Computed values

| Compound | Case | Theory | Remark | Vertical level above valence band of 4H-SiC (charge +1 to 0) [eV] | Relaxation energy after the vertical transition (charge +1 to 0) [eV] | Vertical level above valence band of 4H-SiC (charge 0 to +1) [eV] | Relaxation energy after the vertical transition (charge 0 to +1) [eV] | Mass-weighted displacement ΔQ between the charge states (+1/0) [amu^½ Å] |
|---|---|---|---|---|---|---|---|---|
| C vacancy near the 4H-SiC/nitrided SiO2 interface, polar faces | 0.8 Å into the 4H-SiC from interface 2, the C face, (000-1), of 4H-SiC against nitrided SiO2, at a site bonded to 1 O + 3 Si | hybrid DFT (HSE06) | one site in one model; a metastable level; this method missed its lab check | 1.79 | 1.04 | -0.04 | 0.79 | 2.8 |